Computed values

We ran rev-vdW-DF2 on Al(acac)Cl adsorbed on Al/Cu-terminated η2-CuAl(001) (axes b < c < a) (acac: acetylacetonate) and found that its shortest adsorbate-to-substrate Al–Cu bond distance is 2.37 Å, its minimum Al-Al bond length between adsorbate and surface is 2.84 Å, its shortest adsorbate-to-substrate O–Al bond distance is 1.88 Å, its shortest adsorbate-to-substrate C–Al bond distance is 2.11 Å, its r_max(C–C), adsorbate-internal bonds is 1.52 Å and its longest intra-adsorbate Al-O bond length is 1.86 Å.